Task: estimate the r2SCAN result for thallium indium sulfide (TlInS₂) (I4̄2d).
Answer: net magnetic moment 0.00 μB per atom